First-principles data

Crystal & Symmetry & System & Functional & Remark & Result \\
\hline
diamond cubic silicon & - & platinum-carbon pair (Pt_{Si}–C_{Si}), total magnetic moment 0 μB for q = 0 and 1 μB for q = -1 & DD-r2SCAN & - & charge-state transition level (0/1-) referenced to the VBM 0.91 eV; charge-state transition level (0/1-) under the CBM 0.23 eV \\
amorphous Si3N4 with 4.3 NH2 and 4.3 NH per nm² & - & C atom (in C11H20O2; bonded to H and 2 C) of reacted 2,2,6,6-tetramethyl-3,5-heptanedione (enol) (inserted into a surface Si-N bond), coverage 0.43 per nm² & r2SCAN ΔSCF on r2SCAN+rVV10 geometries & its lab check passed, but had no case like this; one small patch, and a learned potential made the glass; the surface is metastable, as it has a lower form; other products may be lower & C 1s BE (vs. E_vac of the adsorbate-free surface, one-point calibration to experiment) 287.96 eV \\
ZrC & Fm-3m & Ir migration by the vacancy mechanism, on Zr's site, paired with a vacancy of Zr & PBEsol on r2SCAN geometries & not checked against measurements & solute–vacancy binding enthalpy at 0 K (positive when the pair is bound) 2.84 eV \\
4H-silicon carbide & - & platinum incorporated on the silicon sublattice, 4H polytype, charge +1, spin 1/2, on the hexagonal site of Si, about Cs symmetry, nucleus: Si with 4 C at 1.86 to 1.88 Å, 3.15 Å from the atom with the most spin & DD-PBE0 on HSE06 geometries & - & spin density integrated over the atom's Voronoi cell 0.014 electrons \\